Cs2Li2SiO4 (space group P-1) by r²SCAN => hole effective mass m_h* at 19° to the [10−1] axis 3.4 m_e, hole effective mass m_h* at 12° to the [101] axis 4.5 m_e, hole mass m_h at 7° off the b-axis 26 m_e
Mn2RhS4 (space group No. 91) by r²SCAN => calculated smallest direct band-gap energy E_g,dir 0.46 eV
NiAs-type IrSn (space group P63/mmc) by r²SCAN => unscreened plasma energy of the conduction electrons 6.45 eV, lowest unscreened intraband plasma energy over electric-field directions 5.25 eV, lowest plasmon excitation energy 16.34 eV, plasmonic quality factor −ε_1/ε_2 at 633 nm 0.51, solar absorptance of an opaque sample 39 %, visible light transmittance of a 10 nm film 31 %
CaCrO12P3Ti (space group No. 161) by r2SCAN+U => electron effective mass m_n* (density of states) 13 m_e, effective DOS N_c (T = 300 K) 1.1e+21 per cm³, energy separation to the next conduction band of the same spin 0.00 eV, hole density-of-states effective mass 26 m_e, effective density of states at the valence band edge at 300 K 3.3e+21 per cm³, VB1–VB2 splitting in the spin channel of the VBM 0.00 eV